1. ZnInGaO4 (space group R3m), Al on Ga's site, ordered model, neutral, 1e20 defects/cm³, averaged over directions: r²SCAN + T-matrix and Boltzmann transport (remark: this method missed its lab check; the real, disordered material conducts heat much less well; probably a little high, from the phonon mesh) reduction of the lattice thermal conductivity at 300 K 3.1 %, added thermal resistivity at 300 K 1.3 m K/kW
2. InAs, Ta replacing In (Ta$_\text{In}$), charge +2, no free-carrier scattering, 1e20 defects/cm³: PBEsol (partly with r²SCAN force constants) + T-matrix and Boltzmann transport (remark: the same calculation in r2SCAN missed its lab check on dopants that give free carriers; the defect's scattering is probably a little low; the change in the bonds probably reaches beyond the atoms calculated; from a small supercell, whose images affect the defect strongly; the host's gap nearly or wholly closes in this functional) reduction of the lattice thermal conductivity at 300 K 47 %, added thermal resistivity at 300 K 42 m K/kW
3. Ge, substitutional B (B$_\text{Ge}$), charge -1, no free-carrier scattering, 1e20 defects/cm³: HSE06 (partly with r²SCAN force constants) + T-matrix and Boltzmann transport (remark: the same calculation in r2SCAN missed its lab check on dopants that give free carriers; from a small supercell, whose images affect the defect strongly) reduction of the lattice thermal conductivity at 300 K 21 %, added thermal resistivity at 300 K 4.1 m K/kW
4. 4H-SiC, Cu interstitial defect (Cu$_\text{i}$), 4H polytype, charge +1, no free-carrier scattering, 1e20 defects/cm³, averaged over directions: HSE06 (partly with r²SCAN force constants) + T-matrix and Boltzmann transport (remark: the same calculation in r2SCAN missed its lab check on dopants that give free carriers; the defect's scattering is probably a little low; from a small supercell, whose images affect the defect strongly) reduction of the lattice thermal conductivity at 300 K 59 %, added thermal resistivity at 300 K 3.1 m K/kW
5. beta-Si$_{3}$N$_{4}$, C replacing N (C$_\text{N}$), 2c (on the threefold axis) N site, neutral, 1 unpaired electron, 1e20 defects/cm³, averaged over directions: r²SCAN + T-matrix and Boltzmann transport (remark: this method missed its lab check; leaves out scattering by the defect's spin or reorientation; this method makes the pure crystal's conductivity far too high; a defect's relative effect may be much too large) reduction of the lattice thermal conductivity at 300 K 12 %
6. monoclinic HfO2 (space group P21/c), Sn on Hf's site, charge -2, no free-carrier scattering, 1e20 defects/cm³, averaged over directions: PBEsol (partly with r²SCAN force constants) + T-matrix and Boltzmann transport (remark: the same calculation in r2SCAN missed its lab check on dopants that give free carriers; the defect's scattering is probably a little low; the host's anharmonic force constants fit less well than usual) reduction of the lattice thermal conductivity at 300 K 16 %, added thermal resistivity at 300 K 15 m K/kW
7. zinc-blende BP (space group F-43m), Sb on B's site, charge +2, no free-carrier scattering, 1e20 defects/cm³: PBEsol (partly with r²SCAN force constants) + T-matrix and Boltzmann transport (remark: the same calculation in r2SCAN missed its lab check on dopants that give free carriers; from a small supercell, whose images affect the defect strongly) reduction of the lattice thermal conductivity at 300 K 72 %, added thermal resistivity at 300 K 5.2 m K/kW
8. GaN, Ba replacing Ga (Ba$_\text{Ga}$), charge -1, no free-carrier scattering, 1e20 defects/cm³, averaged over directions: PBEsol (partly with r²SCAN force constants) + T-matrix and Boltzmann transport (remark: the same calculation in r2SCAN missed its lab check on dopants that give free carriers; the defect's scattering is probably a little low; from a small supercell, whose images affect the defect strongly) reduction of the lattice thermal conductivity at 300 K 65 %, added thermal resistivity at 300 K 8.4 m K/kW
9. InP, Sc replacing In (Sc$_\text{In}$), neutral, 1e20 defects/cm³: HSE06 (partly with r²SCAN force constants) + T-matrix and Boltzmann transport (remark: the same calculation in r2SCAN missed its lab check) reduction of the lattice thermal conductivity at 300 K 58 %, added thermal resistivity at 300 K 19 m K/kW
10. AlN, Na interstitial defect (Na$_\text{i}$), charge +1, no free-carrier scattering, 1e20 defects/cm³, averaged over directions: PBEsol (partly with r²SCAN force constants) + T-matrix and Boltzmann transport (remark: the same calculation in r2SCAN missed its lab check on dopants that give free carriers; the defect's scattering is probably a little low) reduction of the lattice thermal conductivity at 300 K 39 %, added thermal resistivity at 300 K 2.0 m K/kW
11. InN, indium monovacancy (V_In), charge -3, no free-carrier scattering, 1e20 defects/cm³, averaged over directions: HSE06 (partly with r²SCAN force constants) + T-matrix and Boltzmann transport (remark: the same calculation in r2SCAN missed its lab check on dopants that give free carriers; the defect's scattering is probably a little low; a lower structure may have been missed; this charge state may not be the stable one) reduction of the lattice thermal conductivity at 300 K 72 %, added thermal resistivity at 300 K 20 m K/kW
12. alpha-Al$_{2}$O$_{3}$, Hf replacing Al (Hf$_\text{Al}$), neutral, 1 unpaired electron, 1e20 defects/cm³, averaged over directions: PBEsol (partly with r²SCAN force constants) + T-matrix and Boltzmann transport (remark: the same calculation in r2SCAN missed its lab check; leaves out scattering by the defect's spin or reorientation; may not be converged in the phonon mesh; the force constants are rough; sensitive to a small gap between the defect's levels) reduction of the lattice thermal conductivity at 300 K 31 %, added thermal resistivity at 300 K 12 m K/kW